[HSE06] intermetallic NiCu3In2 (space group P-3m1), biaxially strained by +1.2% in the (10-10) plane: calculated band gap = 0.00 eV